Simulation summary

A (010)-oriented surface of Fe₃Co (Cmmm) (4.0 Å slab) was studied in PBE, where its average DOS within approximately ±0.2 eV of the Fermi level equals 0.952 states/eV per atom, its near-EF spin polarization equals -43.15 % and its largest atomic spin magnetic moment equals 2.628 μ_B. Within rSCAN, WAlN₂ (P3m1) is found to have an average DOS within approximately ±0.2 eV of the Fermi level of 0.644 states/eV per atom and an average vF of 2.450 10⁵ m/s. Within LDA, the (100) surface of Mo3Ag2 (C2/m) (13.6 Å film) is found to have an average DOS within approximately ±0.2 eV of the Fermi level of 0.711 states/eV per atom. Within PBEsol+D3, Al2Cu (C2/m) is found to have an average DOS within approximately ±0.2 eV of the Fermi level of 0.298 states/eV per atom. Within PBE, a (110)-oriented surface of CrTiCN (P4/mmm) (8.3 Å slab) (remark: doubtful) is found to have an average DOS within approximately ±0.2 eV of the Fermi level of 0.747 states/eV per atom. Within PBEsol, a thin (110)-oriented layer of RuNiAl₂ (thickness t ≈ 10 Å) is found to have an average DOS within approximately ±0.2 eV of the Fermi level of 0.559 states/eV per atom. A (100)-oriented surface of LiTiO₂ (I4₁/amd) (4.1 Å slab) was studied in PBE, where its average DOS within approximately ±0.2 eV of the Fermi level equals 0.536 states/eV per atom. Within PBE, a (110)-oriented surface of HfTiN₂ (P4/mmm) (4.3 Å slab) is found to have an average DOS within approximately ±0.2 eV of the Fermi level of 0.504 states/eV per atom.